The etch step (*O)SiF3 + HCl(g) → *OH + SiClF3(g) (HCl breaking the last Si-O back bond; once the site has reacted with 2 HF) on α-quartz SiO<sub>2</sub>(10-10) with 7.6 vicinal silanols per nm² (1.31 nm² cell) was studied in r²SCAN+rVV10, where its highest occupied level of the slab (before the step, relative to vacuum) equals -8.33 eV, its lowest unoccupied level of the slab (before the step, relative to vacuum) equals -2.16 eV, its highest occupied level of the slab (after the step, with any gaseous product gone, relative to vacuum) equals -8.50 eV and its lowest unoccupied level of the slab (after the step, with any gaseous product gone, relative to vacuum) equals -2.14 eV.

Within r²SCAN+rVV10, the etch step (*Ge)(*GeH)2GeF + HF(g) + H2O(g) → (*GeH)2GeF2 + *GeH + H2O(g) (HF breaking the Ge-Ge back bond, with H2O as the proton's relay) on H/Ge(110) at a coverage of one H on every top-layer Ge atom (1.36 nm² cell) (remark: its k-points omit Γ, so the gap may be too wide) is found to have a highest occupied level of the slab (before the step, relative to vacuum) of -5.18 eV, a lowest unoccupied level of the slab (before the step, relative to vacuum) of -3.05 eV, a highest occupied level of the slab (after the step, with any gaseous product gone, relative to vacuum) of -5.57 eV and a lowest unoccupied level of the slab (after the step, with any gaseous product gone, relative to vacuum) of -3.42 eV.

The reaction N-H* + N-AlMe(OiPr)* → (N)2Al(OiPr)* + CH4 (later ligand exchange; following N-H* + AlMe2(OiPr) → N-AlMe(OiPr)* + CH4; the grafted Al is bonded to one N and two NH2 of the surface) on β-Si<sub>3</sub>N<sub>4</sub>(0001) terminated with 6.0 NH<sub>2</sub> and 6.0 NH groups per nm² (1.50 nm² cell) was studied in r²SCAN+rVV10, where its highest occupied level of the slab (before the step, relative to vacuum) equals -4.58 eV and its lowest unoccupied level of the slab (before the step, relative to vacuum) equals -0.76 eV.